| compound | space group | method | result |
|---|---|---|---|
| CoNiB2 | Amm2, orthorhombic | DFT (r2SCAN) | mass per unit volume 7.453 g/cm³; average nearest-neighbor distance ⟨dNN⟩ 1.930 Å; mean separation ⟨d⟩ between cobalt and its 7 closest neighbors 2.119 Å; mean separation ⟨d⟩ between nickel and its 7 closest neighbors 2.126 Å |
| Ca2AlCrF10 | P-1, triclinic | hybrid DFT (HSE06) | mass per unit volume 3.003 g/cm³; average nearest-neighbor distance ⟨dNN⟩ 1.895 Å; unit-cell parameter a 5.463 Å; length of lattice vector b 5.493 Å; c-axis lattice parameter 7.466 Å; mean separation ⟨d⟩ between chromium and its 6 closest neighbors 1.912 Å |
| Mg4ZrTi3O12 | P-1 | hybrid DFT (HSE06) | mass per unit volume 4.281 g/cm³; average nearest-neighbor distance ⟨dNN⟩ 1.967 Å; unit-cell parameter a 5.098 Å; length of lattice vector b 5.306 Å; c-axis lattice parameter 7.518 Å; mean separation ⟨d⟩ between titanium and its 6 closest neighbors 1.957 Å |
| LaB2C6 | P6/mmm, hexagonal | DFT (r2SCAN) | mass per unit volume 3.547 g/cm³; average nearest-neighbor distance ⟨dNN⟩ 1.622 Å; unit-cell parameter a 5.206 Å; c-axis lattice parameter 4.640 Å; mean separation ⟨d⟩ between carbon and its 3 closest neighbors 1.489 Å; mean separation ⟨d⟩ between boron and its 3 closest neighbors 1.543 Å |